DFT-PBEsol predicts that the (110) surface plane of TiTa₂Te₄ (space group C2/m) (6.9 Å thick) has a vacuum work function of 4.45 eV. DFT-PBEsol predicts that the Zn_Cu defect (next to 8 Cu and 4 Ta) in Ta₂Cu₃ (space group I4/mmm) (substitution level 1/15) has an electronic DOS in a window of about ±0.4 eV centered on the Fermi energy of 0.753 states/eV per atom. TM gives the Co_Ni⁰ defect (site 1 of 4) in IrCoNi₄Al₆ (space group I4mm) (24-atom supercell, elemental reference states) (remark: doubtful: it includes the strain energy of another functional's geometry) an E_f of 0.10 eV. DFT-PBEsol predicts that the Al_Ga defect in Sc₆Ga₂N (space group Fm3̄m) (substitution level 1/8) has an electronic DOS in a window of about ±0.4 eV centered on the Fermi energy of 0.831 states/eV per atom.